Simulation summary

Hf3Al2, (100)-oriented slab, roughly 11 Å in thickness, outermost Al sites occupied by In by DFT (r2SCAN) => DOS near E_F (about ±0.2 eV) 0.969 states/eV per atom
V2Pt [I4/mmm], (110) surface, 9.3 Å film by DFT (r2SCAN) => DOS near E_F (about ±0.2 eV) 1.226 states/eV per atom
Al [R-3m], (10-11) surface, 12.2 Å film by hybrid DFT (HSE06) => DOS near E_F (about ±0.2 eV) 0.382 states/eV per atom
Pt3Au2Cu4 [C2/m] by BEEF-vdW => DOS near E_F (about ±0.2 eV) 0.380 states/eV per atom
MnFe2Co [Pmm2] by hybrid DFT (HSE06) => DOS near E_F (about ±0.2 eV) 0.288 states/eV per atom, DOS spin polarization near E_F -27.85 %, maximum local spin moment 3.780 Bohr magnetons
CoAl3 [P42/mnm], (100) surface, 15.5 Å film by DFT-PBEsol => DOS near E_F (about ±0.2 eV) 0.447 states/eV per atom
Mg2PtPd3 [Cmmm], (100) surface, 8.0 Å film by optB88-vdW => DOS near E_F (about ±0.2 eV) 0.584 states/eV per atom
Zr2Al3, (110) film, about 9 Å thick ({210} on the underlying cubic axes), with Ga for the outermost Al by DFT-PBEsol => DOS near E_F (about ±0.2 eV) 0.819 states/eV per atom
CaZnAl [Imm2], (100) surface, 4.5 Å film by hybrid DFT (HSE06) (remark: doubtful) => DOS near E_F (about ±0.2 eV) 0.425 states/eV per atom
Hf3RhPd2Al3, (10-10)-oriented slab, approximately 12 Å thick, indexed in the ordered unit cell, with Pt on the outermost Pd sites by hybrid DFT (HSE06) => DOS near E_F (about ±0.2 eV) 0.491 states/eV per atom
Ca2LaCu [P4mm], (110) facet, 7.6 Å slab by vdW-DF3-opt1 => DOS near E_F (about ±0.2 eV) 1.404 states/eV per atom
Pd7InSb2 [I4/mmm], (100) facet, 8.0 Å slab by DFT-PBEsol => DOS near E_F (about ±0.2 eV) 0.456 states/eV per atom
ScHfCo2 [P4/mmm], (110) facet, 6.6 Å slab by HISS (remark: doubtful) => DOS near E_F (about ±0.2 eV) 0.292 states/eV per atom
MgYAl4 [P-3m1], (10-10) facet, 4.8 Å slab by DFT-PBEsol (remark: doubtful) => DOS near E_F (about ±0.2 eV) 0.555 states/eV per atom
Ni2Se3 [R-3c] by r²SCAN+rVV10 => DOS near E_F (about ±0.2 eV) 0.553 states/eV per atom
SbVS4 [P2/m], two-dimensional crystal, 1 monolayer by r²SCAN+rVV10 (remark: doubtful) => DOS near E_F (about ±0.2 eV) 0.341 states/eV per atom
Ba8Ca [I4/mmm], (100) surface, 12.8 Å film by DFT (r2SCAN) (remark: doubtful: the cells may differ in a second way, such as a distortion that only some of them made, so their differences needn't come from the stated change) => DOS near E_F (about ±0.2 eV) 1.734 states/eV per atom
SrAl [R-3m] by DFT-PBEsol => DOS near E_F (about ±0.2 eV) 0.638 states/eV per atom, mean Fermi velocity ⟨v_F⟩ 3.206 10⁵ m/s
Ti4CP2N [P-3m1] by HSEsol => DOS near E_F (about ±0.2 eV) 0.338 states/eV per atom
WRh2 [I41/amd], (001) facet, 17.2 Å slab by r²SCAN+SOC => DOS near E_F (about ±0.2 eV) 0.702 states/eV per atom
Sc4RuPd3 [P4/mmm] by HISS => DOS near E_F (about ±0.2 eV) 0.450 states/eV per atom
ZrAg4 [I4/m] by DFT-PBEsol => DOS near E_F (about ±0.2 eV) 0.415 states/eV per atom
Ti3W [Cmcm], (001) facet, 6.6 Å slab by HSE12s => DOS near E_F (about ±0.2 eV) 1.174 states/eV per atom
La2NBi [P4/nmm], (100) facet, 11.9 Å slab by BEEF-vdW => DOS near E_F (about ±0.2 eV) 0.166 states/eV per atom